PBEsol run on L12 Au3Ni in Pm-3m, (111) surface, 6.9 Å film finished: mean nearest-neighbour (NN) spacing = 2.742 Å, film thickness measured between the outermost atomic centers = 4.673 Å, smallest interatomic separation = 2.690 Å
PBEsol run on YScInN3 in Imm2 finished: cell length a = 3.310 Å, b = 4.695 Å, unit-cell parameter c = 9.824 Å, density = 6.325 g/cc, mean nearest-neighbour (NN) spacing = 2.286 Å, average nearest-neighbor distance around In (CN = 6) = 2.361 Å
PET-OMat-S (machine-learned potential) run on Mo-Al compound MoAl5 in P6322, (10-10) facet, thickness t = 4.2 Å finished: surface energy per unit area = 1.83 J/m2
LDA run on AlCl3 (aluminium chloride), two-dimensional structure finished: ionization potential (IP) = 8.00 eV
PBE run on Au-Ga compound AuGa2, (111) thin film, thickness of about 7 Å, with substitution of the outermost Ga by Ge finished: density of states within about 0.2 eV of the Fermi energy = 0.499 states/eV per atom
PET-MAD-S 1.6 (machine-learned potential) run on BeZn3S4 (beryllium zinc sulfide) in P3m1, P(S) defect (site 2 of 4), 1/16 substitution finished: substitution energy E_sub = 2.59 eV
SevenNet-l3i5 (machine-learned potential) run on (010)-oriented beta-tungsten diphosphide surface, thickness t = 16.7 Å finished: surface energy per unit area = 0.79 J/m2
PBEsol run on (001)-oriented OsSbS surface in P21/c, thickness t = 8.7 Å finished: surface energy per unit area = 1.41 J/m2